Simulation summary

Ga₂Ag₃Ca in Cmmm, -1% biaxial strain in the (001) plane by MACE-MPA-0 (machine-learned potential) => lowest zone-center optical phonon frequency (negative if imaginary) 24.96 cm-1
TaN in P-62m, at 2 GPa by DFT (PBEsol) => lowest zone-center optical phonon frequency (negative if imaginary) 148.8 cm-1
NbRu2Cu in P4/mmm by HSE06 hybrid DFT => lowest zone-center optical phonon frequency (negative if imaginary) 144.8 cm-1
PdSiS₃ in C2/m by DFT-LDA => lowest zone-center optical phonon frequency (negative if imaginary) 48.75 cm-1